Q: What does DFT (PBEsol) give for tetragonal TiVC₂ (titanium vanadium carbide) (P4/mmm, No. 123)?
A: The volume is 9 Å³ per atom.